Computed values

Task: estimate the r2SCAN molecular dynamics result for the recoil ejection of HfF5 from the surface of rearranged form of amorphous HfO2 with F, then modified (O replaced by 2 F: 3.3 per nm²) (HfF5 with its bridging ligands kicked collectively along the outward normal, 1 Hf–O + 1 Hf–F + 4 F–Hf bonds to the surface, Hf depth 2.21 Å below the top atom, cell area 1.19 nm², 0 K) (remark: not checked against measurements; a learned potential made the glass).
Answer: estimated outward translational kinetic energy of emitted HfF5 far from the surface, given a recoil of 16.87 eV 1.02 eV and estimated outward translational kinetic energy of emitted HfF5 far from the surface, given a recoil of 20.69 eV 5.05 eV